PBE0@PBE predicts that a (100) slab of ordered Cd0.8Hg0.2Te [I-4] (slab thickness = 5.1 Å) has an electron affinity of 3.13 eV.
r2SCAN meta-GGA predicts that the (11-20) surface of GaAl3O6 [R-3] (7.3 Å film) has an electron affinity of 4.19 eV.
DFT (PBE) predicts that a two-dimensional (2D) nanosheet of B2NP has an electron affinity of 3.17 eV.
Experimentally, InN (P63mc) has an electron affinity of 5.8 eV (approximate value). r2SCAN+D3(BJ) predicts that a (110) slab of zinc-blende indium mononitride (slab thickness = 8.8 Å) has an electron affinity of 4.73 eV.
PBE+D3 gives a (11-20) slab of AsGaInSb [P3m1] (slab thickness = 6.6 Å) an electron affinity of 4.45 eV.
Experiment gives SnS2 (P-3m1) an electron affinity of 4.2 eV. DFT-LDA predicts that a two-dimensional (2D) nanosheet of 4H-stannic sulfide (3-layer-thick film) has an electron affinity of 5.67 eV.
In experiments on SiO2 (amorphous), the electron affinity is 0.9 eV (300 K, approximate). WC predicts that a (0001) slab of α-quartz silicon(IV) oxide [P3221] (slab thickness = 7.3 Å) has an electron affinity of 4.87 eV.
DFT (PBE) gives a two-dimensional (2D) nanosheet of CdI2-type platinum(IV) selenide (1L nanosheet) an electron affinity of 4.22 eV.
Experiment gives HgTe (F-43m) an electron affinity of 5.5 eV. DFT (PBEsol) gives a (10-10) slab of wurtzite mercury(II) telluride (slab thickness = 12.0 Å) an electron affinity of 4.46 eV.
DFT-LDA predicts that a (010) film of LaYO3 (about 8 Å thick (on the ordered crystal's own axes)) has an electron affinity of 1.65 eV.
In the lab, InP (cubic, F-43m) shows an electron affinity of 4.4 eV. HSE06 hybrid DFT predicts that a (10-10) slab of WZ indium monophosphide (slab thickness = 7.2 Å) has an electron affinity of 3.64 eV.
r2SCAN meta-GGA predicts that a (001) slab of O4TiW [P21/c] (slab thickness = 9.9 Å) has an electron affinity of 4.66 eV.
DFT (PBE) predicts that a (100) slab of In2S2Se [C2] (slab thickness = 19.8 Å) has an electron affinity of 5.50 eV.
PBE+D3(BJ) gives the (110) surface of CuTlSe2 [I-42d] (4.1 Å film) an electron affinity of 4.56 eV.
HSE06@PBE gives the (001) surface of ZrS2 [P21/c] (9.3 Å film) an electron affinity of 3.80 eV.
r2SCAN meta-GGA predicts that the (11-20) surface of ScGaN2 [P3m1] (6.7 Å film) has an electron affinity of 2.24 eV.
revPBE gives the (100) surface of ZnSiO3 [C2/m] (14.9 Å film) an electron affinity of 4.58 eV.
DFT (PBEsol) gives the (11-20) surface of Cd2SeTe [P3m1] (6.8 Å film) an electron affinity of 4.02 eV.
PBE+D3(BJ) predicts that a two-dimensional (2D) nanosheet of O5TaV [P21/m] (2-layer-thick film) has an electron affinity of 6.75 eV.
HSE03 predicts that a (11-20) slab of Pb2S2SnTe [P3m1] (slab thickness = 6.5 Å) has an electron affinity of 3.81 eV.
DFT-LDA gives the (11-20) surface of Zn2SSe [R3m] (4.0 Å film) an electron affinity of 3.02 eV.
r2SCAN+rVV10 gives a (001) slab of reidite (zirconium(IV) silicate) (slab thickness = 10.5 Å) an electron affinity of 3.17 eV.
PBEsol+D3 gives a two-dimensional (2D) nanosheet of epsilon-gallium monotelluride (2-layer-thick film) (remark: doubtful) an electron affinity of 3.86 eV.
In the lab, Al2O3 (phase not stated) shows an electron affinity of 1.35 eV. DFT (PBEsol) gives a (100) slab of theta-aluminum(III) oxide [C2/m] (slab thickness = 22.9 Å) an electron affinity of 2.50 eV.
revPBE+D3(BJ) predicts that a (110) slab of ordered Mg0.8Zn0.2O [I4/mmm] (slab thickness = 6.3 Å) has an electron affinity of 1.68 eV.
DFT (PBEsol) predicts that a (010) slab of AsPS4Sb4 [Cm] (slab thickness = 5.9 Å) has an electron affinity of 4.67 eV.
DFT (PBEsol) predicts that a (110) slab of CaHF (calcium fluoride hydride) [F-43m] (slab thickness = 11.5 Å) has an electron affinity of 0.89 eV.
DFT (PBE) gives a (100) slab of ordered GaP0.8Sb0.2 [Imm2] (slab thickness = 4.0 Å) an electron affinity of 3.70 eV.
HSE03 gives a (010) slab of NbO5V [Cm] (slab thickness = 9.2 Å) an electron affinity of 4.71 eV.
PBEsol+D3 predicts that a (11-20) slab of ordered Mg0.5Zn0.5O [R3m] (slab thickness = 4.9 Å) has an electron affinity of 3.30 eV.
HSE06+D3(BJ)-ATM gives a (11-20) slab of ordered Ga0.25In0.75As [R3m] (slab thickness = 10.8 Å) an electron affinity of 4.05 eV.
DFT (PBE) predicts that a (10-10) slab of wurtzite magnesium telluride (slab thickness = 4.0 Å) has an electron affinity of 2.97 eV.